Within rev-vdW-DF2, substitutional Ir at the Si site 2.5 Å below the Ni/Si-terminated NiSi(111) surface (indexed with b < a < c, Ir off-site after relaxation) (remark: this method missed its lab check on pure metals; a whole plane shifted sideways, so it may depend on the slab's size) is found to have a ΔE_sub (Ir from Ir(s), Si to Si(s)) of 1.58 eV and a solute segregation energy (zero at the corresponding site 4.9 Å deep, negative where this site is more stable) of -0.52 eV.
Within RPBE on rescaled rev-vdW-DF2 geometries, B_Mo defect 1.7 Å beneath the Si-terminated hexagonal MoSi₂(101̄1) surface (off-site relaxation of B) (remark: the same calculation in rev-vdW-DF2 missed its lab check on pure metals) is found to have an energy change on replacing one molybdenum atom with boron drawn from gaseous BH₃ less 3/2 H₂, the removed atom going to solid molybdenum of 1.80 eV.
Within RPBE on rescaled rev-vdW-DF2 geometries, Ru in place of one Co atom 0.9 Å below the Co/Si-terminated CoSi(100) surface (remark: the same calculation in rev-vdW-DF2 missed its lab check on pure metals; the clean slab may be magnetic) is found to have a substitution energy of Ru for Co relative to solid Ru and ferromagnetic bulk Co of -0.12 eV.
Within r2SCAN+rVV10 on rescaled rev-vdW-DF2 geometries, Pt in place of one Rh atom 5.2 Å below the Rh(110) surface (remark: the same calculation in rev-vdW-DF2 missed its lab check on pure metals) is found to have a ΔE_sub (Pt from Pt(s), Rh to Rh(s)) of -0.06 eV.
Within r2SCAN+rVV10 on rescaled rev-vdW-DF2 geometries, B-doped W(100) (one substitutional B in the topmost layer) (off-site relaxation of B) (remark: the same calculation in rev-vdW-DF2 missed its lab check on pure metals) is found to have an energy change on replacing one tungsten atom with boron drawn from gaseous BH₃ less 3/2 H₂, the removed atom going to solid tungsten of -1.73 eV and a solute segregation energy (zero at the corresponding site 4.6 Å deep, negative where this site is more stable) of -3.96 eV.
one platinum atom incorporated on the molybdenum sublattice of Mo₃Si at 0.6 Å below the silicon-terminated (110) face was studied in BEEF-vdW on rescaled rev-vdW-DF2 geometries (remark: the same calculation in rev-vdW-DF2 missed its lab check on pure metals), where its ΔE_sub (Pt from Pt(s), Mo to Mo(s)) equals -0.31 eV and its solute segregation energy (zero at the corresponding site 4.1 Å deep, negative where this site is more stable) equals -1.44 eV.
Within r2SCAN+rVV10 on rescaled rev-vdW-DF2 geometries, W in place of one N atom 4.8 Å below the N-terminated ε-TaN(10-11) surface (off-site relaxation of W) (remark: the same calculation in rev-vdW-DF2 missed its lab check on pure metals; metastable, as a structure with a displaced host atom lies over 1 eV lower) is found to have a substitution energy (W taken from solid W, N returned to gaseous NH3 minus 3/2 H2) of 10.36 eV.
Within rev-vdW-DF2, substitutional Cl at the Si site 1.9 Å below the Co/Si-terminated CoSi₂(110) surface (remark: this method missed its lab check on pure metals) is found to have a substitutional formation energy E_f (μ_Cl from gaseous HCl minus 1/2 H₂, μ_Si from bulk solid Si) of 3.28 eV and a solute segregation energy (zero at the corresponding site 3.8 Å deep, negative where this site is more stable) of 0.26 eV.
substitutional Ga at the Ni site 0.2 Å below the Al/Ni-terminated NiAl(110) surface (off-site relaxation of Ga) was studied in r2SCAN+rVV10 on rescaled rev-vdW-DF2 geometries (remark: the same calculation in rev-vdW-DF2 missed its lab check on pure metals), where its substitutional formation energy E_f (μ_Ga from gaseous GaH₃ minus 3/2 H₂, μ_Ni from ferromagnetic solid Ni) equals -1.30 eV and its solute segregation energy (zero at the corresponding site 4.2 Å deep, negative where this site is more stable) equals -1.66 eV.
Within r2SCAN+rVV10 on rescaled rev-vdW-DF2 geometries, Mn_Ir in the first atomic plane of stepped Ir(211) (remark: the same calculation in rev-vdW-DF2 missed its lab check on pure metals) is found to have an E_f(Mn_Ir) referenced to a free Mn atom and solid Ir of -4.93 eV and a solute segregation energy (zero at the corresponding site 4.6 Å deep, negative where this site is more stable) of -0.66 eV.
O_Ru in the first atomic plane of stepped Ru(101̄5) (off-site relaxation of O) was studied in BEEF-vdW on rescaled rev-vdW-DF2 geometries (remark: the same calculation in rev-vdW-DF2 missed its lab check on pure metals), where its E_f(O_Ru) referenced to H₂O(g) − H₂(g) and solid Ru equals 0.24 eV and its solute segregation energy (zero at the corresponding site 3.9 Å deep, negative where this site is more stable) equals -3.48 eV.
a single silicon atom substituted into the aluminum lattice 4.7 Å beneath the (111) face was studied in r2SCAN+rVV10 on rescaled rev-vdW-DF2 geometries (remark: the same calculation in rev-vdW-DF2 missed its lab check on pure metals), where its ΔE_sub (Si from Si(s), Al to Al(s)) equals 0.55 eV.
stepped Mo(321) with one Mo atom at a depth of 4.0 Å replaced by Ni was studied in rev-vdW-DF2 (remark: this method missed its lab check on pure metals), where its substitution energy relative to bulk Mo and ferromagnetic bulk Ni equals 0.82 eV.
Within rev-vdW-DF2, S_Al in RuAl(100) (Al termination, depth 2.8 Å) (remark: this method missed its lab check on pure metals) is found to have an E_f(S_Al) referenced to H₂S(g) − H₂(g) and solid Al of 1.67 eV and a solute segregation energy (zero at the corresponding site 5.8 Å deep, negative where this site is more stable) of 0.39 eV.
Within RPBE on rescaled rev-vdW-DF2 geometries, Ti-doped Cu(110) (one substitutional Ti in the topmost layer) (remark: the same calculation in rev-vdW-DF2 missed its lab check on pure metals) is found to have a ΔE_sub (Ti from Ti(s), Cu to Cu(s)) of 0.75 eV and a solute segregation energy (zero at the corresponding site 3.7 Å deep, negative where this site is more stable) of 0.49 eV.
substitutional W on one Si site 4.4 Å below the Si-terminated (112) surface of tetragonal WSi₂ was studied in rev-vdW-DF2 (remark: this method missed its lab check on pure metals), where its ΔE_sub (W from W(s), Si to Si(s)) equals 2.30 eV.